rev-vdW-DF2 with spin-orbit coupling gives antiparallel (AP) GaSe-type AlS bilayer, stacked AbbA BaaB from bottom to top (stacking notation starts at the bottom, capitals mark anions) (remark: not checked against measurements) a calculated E$_{gap}$ of 1.79 eV.
HSE06 on r2SCAN+rVV10 geometries gives wurtzite AlN co-doped with Ca (8.33% of cation sites) and Zr (8.33% of cation sites) ((0001)-oriented film at 0% biaxial strain, single Al$_{40}$Ca$_{4}$Zr$_{4}$N$_{48}$ special quasirandom structure, lowest unconstrained polarization-switching path found for 48 formula units) a calculated E$_{gap}$ (at the transition state) of 3.24 eV.
HSE06 on r2SCAN+rVV10 geometries predicts that Hf$_{0.5}$Zr$_{0.5}$O$_{2}$, tetragonal, S.G. P42/nmc, cation sites 6.25% Ba and 6.25% W (fully relaxed Hf$_{14}$Zr$_{14}$Ba$_{2}$W$_{2}$O$_{64}$ supercell, one special quasi-random structure) (remark: not checked against measurements; the tetragonal cell is distorted, and is tetragonal only on average) has a calculated E$_{gap}$ (counting any defect levels) of 4.28 eV.
HSE06 on r2SCAN+rVV10 geometries predicts that monoclinic (P21/c) Hf0.5Zr0.5O2 with Ba on 6.25% of the cation sites and compensating vacancies on 3.12% of the O sites (clamped to the polar phase's (111) plane at 0% biaxial strain, in its own lowest orientation, one quasi-random Hf15Zr15Ba2O62 cell) (remark: not checked against measurements) has a calculated E$_{gap}$ (counting any defect levels) of 5.21 eV.
HSE06 on r2SCAN+rVV10 geometries predicts that a perovskite BaTiO$_{3}$ supercell of 8 formula units with 1 Ti replaced by W and 1 Ba removed (space group R3m, lowest-energy configuration sampled, fully relaxed at zero pressure) (remark: not checked against measurements) has a calculated E$_{gap}$ of 3.27 eV.
HSE06 predicts that Y-Mo co-doped m-ZrO$_{2}$ (P21/c), 6.25 cat% Y and 3.12 cat% Mo (fully relaxed Zr$_{29}$Y$_{2}$MoO$_{64}$ supercell, one special quasi-random structure) (remark: not checked against measurements) has a calculated E$_{gap}$ (counting any defect levels) of 3.33 eV.
PBEsol gives perovskite BaTiO3 with 1 K for Ba and 1 Nb for Ti in 8 formula units (one quasi-random cell, stress-free, space group Cm) (remark: not checked against measurements) a calculated E$_{gap}$ of 2.11 eV.
HSE06 predicts that wurtzite ZnO:Y with 12.5% cation-site substitution and 6.25% of cation sites vacant for charge compensation (fully relaxed Zn$_{39}$Y$_{6}$O$_{48}$ supercell, one special quasi-random structure) (remark: this method missed its lab check) has a calculated E$_{gap}$ (counting any defect levels) of 2.39 eV.
PBEsol gives o-Hf$_{0.5}$Zr$_{0.5}$O$_{2}$ (Pca2₁, polar) with 1.56% of O sites vacant and uncompensated (lattice-matched to the polar phase's (001) plane under 0% biaxial strain, own minimum-energy orientation, cation disorder from a single Hf$_{16}$Zr$_{16}$O$_{63}$ SQS) (remark: not checked against measurements) a calculated E$_{gap}$ (counting any defect levels) of 1.43 eV.
HSE06 on r2SCAN+rVV10 geometries gives o-Hf$_{0.5}$Zr$_{0.5}$O$_{2}$ (Pca2₁, polar) with 3.12% of O sites vacant and uncompensated ((111) film, +2% biaxial strain, Hf$_{16}$Zr$_{16}$O$_{62}$ SQS cell, homogeneous polarization switching with polar and spacer layers interchanged) (remark: another path to the same state is lower) a calculated E$_{gap}$ (at the transition state) of 2.02 eV.
r2SCAN gives Ce-doped polar orthorhombic ZrO$_{2}$ (Pca2₁) with Ce on 6.25% of cation sites ((001)-oriented film at +2% biaxial strain, single Zr$_{30}$Ce$_{2}$O$_{64}$ special quasirandom structure) (remark: not checked against measurements) a calculated E$_{gap}$ (counting any defect levels) of 2.24 eV.
HSE06 on r2SCAN+rVV10 geometries predicts that tetragonal (P42/nmc) HfO2 with Pr on 6.25% of the cation sites and compensating vacancies on 1.56% of the O sites (stress-free, one quasi-random Hf30Pr2O63 cell) (remark: not checked against measurements; the tetragonal cell is distorted, and is tetragonal only on average; 4f levels left out) has a calculated E$_{gap}$ (counting any defect levels) of 5.94 eV.
HSE06 on r2SCAN+rVV10 geometries predicts that a parallel-aligned GaS homobilayer with AbbA-BccB stacking order (with +2% biaxial strain applied, stacking notation starts at the bottom, capitals mark anions) (remark: not checked against measurements) has a calculated E$_{gap}$ of 2.69 eV.
HSE06 on r2SCAN+rVV10 geometries predicts that polar orthorhombic (Pca21) HfO2 with Sc on 12.5% of the cation sites and compensating vacancies on 3.12% of the O sites ((001) film at 0% biaxial strain, one quasi-random Hf28Sc4O62 cell, uniform polarization reversal with the polar and spacer layers swapping roles) has a calculated E$_{gap}$ (at the transition state) of 5.40 eV.
PBEsol gives an SnS-type monolayer of Ge2STe (Ge and S above, Ge and Te below) (relaxed from a polar start) (remark: not checked against measurements; another form is lower than the polar one) a calculated E$_{gap}$ of 0.72 eV.
HSE06 on r2SCAN+rVV10 geometries predicts that Y:HfO$_{2}$ in the antipolar Pbca phase, 6.25 cation% Y, with compensating V_O on 1.56% of O sites (lattice-matched to the polar phase's (001) plane under +3% biaxial strain, own minimum-energy orientation, cation disorder from a single Hf$_{30}$Y$_{2}$O$_{63}$ SQS) (remark: not checked against measurements) has a calculated E$_{gap}$ (counting any defect levels) of 5.43 eV.